Task: estimate the LAK on r2SCAN geometries result for an O atom (bonded to 2 In and 1 Zn; to 3 In and 1 Zn without the defect; 2.98 Å from the defect) at interstitial H (charge -1; as a hydroxyl; nearest metals Zn at 2.5 Å, Ga at 2.5 Å, In at 2.6 Å, In at 2.7 Å and Zn at 3.0 Å) in amorphous InGaZnO4 with a low mass density of 5.24 g cm⁻³ (remark: such values missed their lab check; a learned potential made the glass; metals trap two of the electrons, and in HSE06 such forms are almost never as stable as charge +1; includes a lasting rearrangement of the glass).
Answer: oxygen-17 quadrupolar coupling C_Q 3.37 MHz